## monoclinic Sc<sub>6</sub>Sb<sub>2</sub>As<sub>3</sub>Te in C2/m, monoclinic, neutral Te-on-As antisite (Te<sub>As</sub>) (site 1 of 2), relative to the pure elements, supercell of 36 atoms
r²SCAN results
formation energy: 0.73 eV

## orthorhombic intermetallic BaZnGa(010) surface in Pnma, orthorhombic, 7.3 Å slab
r²SCAN results
average nearest-neighbor distance: 2.858 angstrom
separation of the film's two opposite outermost atomic planes: 5.607 angstrom
minimum interatomic distance: 2.607 angstrom

## orthorhombic zirconium indium antimonide ZrInSb<sub>2</sub>(010) surface in Amm2, orthorhombic, 7.9 Å slab
MACE-MPA-0 (machine-learned potential) results
specific surface energy: 0.61 J m-2

## tetragonal GeSiO<sub>4</sub>(001) surface in P-42<sub>1</sub>m, tetragonal, 16.7 Å slab
r²SCAN results
average nearest-neighbor distance: 1.791 angstrom
separation of the film's two opposite outermost atomic planes: 15.46 angstrom
minimum interatomic distance: 1.741 angstrom

## orthorhombic AlB<sub>2</sub>PAs<sub>2</sub>(100) surface in Imm2, orthorhombic, 5.3 Å slab
r²SCAN results
specific surface energy: 1.16 J m-2

## D024 TiPt<sub>3</sub>(0001) surface in P6<sub>3</sub>/mmc, hexagonal, 11.2 Å slab
HSEsol results
electronic density of states near the Fermi level (within about 0.2 eV): 0.476 states/eV per atom

## monoclinic barium scandium copper telluride BaScCuTe<sub>3</sub> in P2<sub>1</sub>/m, monoclinic
r²SCAN results
calculated energy gap: 0.37 eV

## tetragonal magnesium manganese phosphide MgMnP(100) surface in P4/nmm, tetragonal, 7.4 Å slab
r²SCAN results
net spin moment: 1.01 Bohr magnetons per atom

## tetragonal intermetallic Ga<sub>6</sub>Sn(101) surface in P4/nbm, tetragonal, 9.4 Å slab
r²SCAN results
average nearest-neighbor distance: 2.667 angstrom
separation of the film's two opposite outermost atomic planes: 8.157 angstrom
minimum interatomic distance: 2.566 angstrom

## D022 Pd<sub>3</sub>In, Li substitutional on In (Li<sub>In</sub>), 1 out of 8
r²SCAN results
lattice parameter along the a axis: 4.084 angstrom
unit-cell parameter c: 7.582 angstrom
average distance from the dopant site to its 12 nearest neighbors: 2.789 angstrom
lattice volume change on a per-atom basis: -1.067 %

## orthorhombic cobalt chromium phosphide CoCrP<sub>2</sub>(110) surface in Pmc2<sub>1</sub>, orthorhombic, 8.2 Å slab
GGA-PBEsol results
net spin moment: 0.26 Bohr magnetons per atom

## AsP<sub>5</sub>, neutral P-on-As antisite (P<sub>As</sub>) in a sheet, 30-atom cell, As-rich growth conditions
HSE results
formation energy: -0.19 eV